Calculated properties

1. AlPSe4 [I-4, #82]: DFT-r2SCAN bulk modulus 22 GPa
2. Sr3PbPo3Te [Pm-3m, #221]: r2SCAN+rVV10 magnetization M 0.00 Bohr magnetons per atom
3. BaBe5P4 [I-4m2, #119]: DFT-r2SCAN atomic volume 15.6 A^3/atom
4. ZnTa2N4 [Fd-3m, #227]: the learned potential PET-MAD, at its own relaxed structure and not DFT's equilibrium volume predicted by a machine-learned interatomic potential 11.86 A^3/atom, ML-potential energy of formation for structures optimised with the same potential -0.996 eV atom⁻¹, MLIP energy above competing phases (MLIP-relaxed structures) 30 meV atom⁻¹
5. Ba3Ni3As4 [C2/m, #12]: PET-MAD, harmonic, on a structure that the potential relaxed and DFT didn't lowest zone-center optical phonon frequency (MLIP, imaginary shown as negative) 41 cm⁻¹, highest zone-centre mode wavenumber from an ML force field neglecting LO/TO splitting 264 cm⁻¹, lowest cell-doubling zone-boundary phonon frequency (MLIP, imaginary modes shown as negative) 12 cm⁻¹, MLIP minimum phonon frequency ω_min (negative if imaginary, otherwise 0) 0 cm⁻¹, maximum phonon frequency (machine-learning potential) 266 cm⁻¹, average phonon frequency from a machine-learning interatomic potential 129 cm⁻¹
6. YBiCoO6 [Pbcn]: r2SCAN+U+rVV10 largest local moment 0.92 μ_B, Js 0.00 T, ferromagnetic stabilization energy relative to the lowest competing magnetic order -2 meV per magnetic atom
7. MgMnSn [F-43m, #216]: DFT-r2SCAN shear modulus of elasticity 32 GPa, Young's modulus (Y) 79 GPa
8. KCuMnS2 [I-4m2]: DFT-r2SCAN bulk modulus 38 GPa
9. TaSn [Pnma, #62]: DFT-r2SCAN magnetization M 0.00 Bohr magnetons per atom
10. ZnGe2P2 [P1, #1]: r2SCAN+rVV10 atomic volume 20.3 A^3/atom
11. Hf2MnZn3 [R-3m]: DFT-r2SCAN largest local moment 3.50 μ_B, Js 0.09 T, modulus of the electron spin polarization P(EF) 5 %, ferromagnetic stabilization energy relative to the lowest competing magnetic order -184.6 meV per magnetic atom
12. cubic cadmium fluoride: DFT-r2SCAN density ρ 6.39 g/cm³, energy relative to competing phases -860 meV atom⁻¹, E_coh 3.44 eV atom⁻¹ [measured: density 6.33 g/cm³ (298 K), cohesive energy 229.8 kcal/mol]